Simulation summary

At the PBEsol level, PbCd$_2$SSe$_2$ (space group #8) shows an energy of formation of -0.47 eV/atom.

According to PBEsol, TaZrC$_2$ (space group #12) has a density of states within about 0.4 eV of the Fermi level of 0.280 states/eV per atom.

At the M11 level, Sr$_2$TaNO$_3$ (space group #71) shows a calculated band gap of 7.07 eV.

At the r2SCAN level, AgCNSe (space group #58) (+1.2% biaxial strain in the (010) plane) shows a calculated band gap of 2.30 eV.

According to PBEsol+D3(BJ), ZnGaAlS$_4$ (space group #82) has a mean electron mass of 0.25 m_e.

At the mBJ level, ordered Al$_{0.8}$Ga$_{0.2}$N (space group #82) shows a mean electron mass of 0.32 m_e.

According to MACE-MPA-0 (machine-learned potential), ScPt$_5$As (space group #123) has an elastic constant C44 of 64.90 GPa, a Poisson's ratio (Hill average) of 0.348, a longitudinal speed of sound in a polycrystal of 4.205 km/s, a transverse speed of sound in a polycrystal of 2.031 km/s and an elastic Debye temperature of 266.9 K.

At the PBEsol level, Zr$_3$Ta$_5$Si$_8$ (space group #6) shows a volume of 15.8 Å³/atom.